First-principles data

Within HSE06 on r2SCAN geometries, an In atom (bonded to 5 O; to 4 O without the defect; 3.87 Å from the defect) at interstitial H (charge -1; as a hydroxyl; nearest metals Zn at 2.5 Å, In at 2.5 Å, In at 2.6 Å, Zn at 2.6 Å and In at 3.6 Å) in amorphous InGaZnO4 of low density (5.24 g/cm³) (remark: such values missed their lab check, which had only other elements; a learned potential made the glass; metals trap two of the electrons, and in HSE06 such forms are almost never as stable as charge +1; includes a lasting rearrangement of the glass) is found to have a quadrupole coupling C_Q of ¹¹⁵In of -188 MHz.